Computed values

Gd3Ag3GeSi2 [P-62m] was studied in r2SCAN meta-GGA, where its Gd-site V_zz equals 7.90 ×10²¹ V/m², its η of the EFG at Gd equals 0.38, its size of the Gd NMR quadrupolar coupling C_Q equals 243 MHz, its highest zero-field quadrupole resonance frequency of the Gd nuclei equals 124 MHz, its Ag-site V_zz equals -2.97 ×10²¹ V/m² and its η of the EFG at Ag equals 0.37.

potassium chromium vanadium bromide (KCrVBr6) [P-31c] was studied in r2SCAN+U+rVV10, where its Br-site V_zz equals -21.6 ×10²¹ V/m², its η of the EFG at Br equals 0.95, its size of the Br NMR quadrupolar coupling C_Q equals 161 MHz and its highest zero-field quadrupole resonance frequency of the Br nuclei equals 91.8 MHz.

Within r2SCAN+rVV10, sodium protactinium plutonium selenide (Na3PaPu3Se8) [R-3m] is found to have a Na-site V_zz of -0.074 ×10²¹ V/m², a η of the EFG at Na of 0.46, a size of the Na NMR quadrupolar coupling C_Q of 0.187 MHz and a highest zero-field quadrupole resonance frequency of the Na nuclei of 0.097 MHz.

Sc2Mn3Co intermetallic [C2/m] was studied in r2SCAN meta-GGA, where its Sc-site V_zz equals -1.22 ×10²¹ V/m², its η of the EFG at Sc equals 0.76, its size of the Sc NMR quadrupolar coupling C_Q equals 6.51 MHz, its highest zero-field quadrupole resonance frequency of the Sc nuclei equals 1.31 MHz, its Co-site V_zz equals -2.34 ×10²¹ V/m² and its η of the EFG at Co equals 0.24.

Within r2SCAN meta-GGA, MgPdGa3 intermetallic [P21/c] is found to have a Mg-site V_zz of -0.98 ×10²¹ V/m², a η of the EFG at Mg of 0.53, a size of the Mg NMR quadrupolar coupling C_Q of 4.71 MHz, a highest zero-field quadrupole resonance frequency of the Mg nuclei of 1.35 MHz, a Pd-site V_zz of 3.97 ×10²¹ V/m² and a η of the EFG at Pd of 0.47.

MgCu3Au4 intermetallic [Pmma] was studied in r2SCAN meta-GGA, where its Mg-site V_zz equals -0.36 ×10²¹ V/m², its η of the EFG at Mg equals 0.27, its size of the Mg NMR quadrupolar coupling C_Q equals 1.73 MHz and its highest zero-field quadrupole resonance frequency of the Mg nuclei equals 0.512 MHz.

Within r2SCAN meta-GGA, radium osmium fluoride (RaOsF6) [R-3m] is found to have a Ra-site V_zz of 11.0 ×10²¹ V/m², a η of the EFG at Ra of 0.00, a F-site V_zz of 13.4 ×10²¹ V/m² and a η of the EFG at F of 0.06.

Within r2SCAN meta-GGA, Zr4TaFe5 [P4/mmm] is found to have a Ta-site V_zz of -5.13 ×10²¹ V/m², a η of the EFG at Ta of 0.77, a size of the Ta NMR quadrupolar coupling C_Q of 393 MHz and a highest zero-field quadrupole resonance frequency of the Ta nuclei of 79.0 MHz.

Within r2SCAN+rVV10, C7H13NO2S2 [P21] is found to have a N-site V_zz of -9.58 ×10²¹ V/m², a η of the EFG at N of 0.04, a size of the N NMR quadrupolar coupling C_Q of 4.73 MHz and a highest zero-field quadrupole resonance frequency of the N nuclei of 3.60 MHz.

Within r2SCAN meta-GGA, sodium zinc oxide (Na6ZnO4) [P63mc] is found to have a Zn-site V_zz of -0.78 ×10²¹ V/m², a η of the EFG at Zn of 0.00, a size of the Zn NMR quadrupolar coupling C_Q of 2.29 MHz and a highest zero-field quadrupole resonance frequency of the Zn nuclei of 0.688 MHz.

C32H34B2N4O4 [P-1] was studied in r2SCAN+rVV10, where its B-site V_zz equals 3.24 ×10²¹ V/m², its η of the EFG at B equals 0.40, its size of the B NMR quadrupolar coupling C_Q equals 3.18 MHz and its highest zero-field quadrupole resonance frequency of the B nuclei equals 1.63 MHz.

Within r2SCAN meta-GGA, LaAu5Si2 [Immm] is found to have a La-site V_zz of 4.80 ×10²¹ V/m², a η of the EFG at La of 0.88, a size of the La NMR quadrupolar coupling C_Q of 23.9 MHz, a highest zero-field quadrupole resonance frequency of the La nuclei of 4.70 MHz, a Si-site V_zz of 2.60 ×10²¹ V/m² and a η of the EFG at Si of 0.66.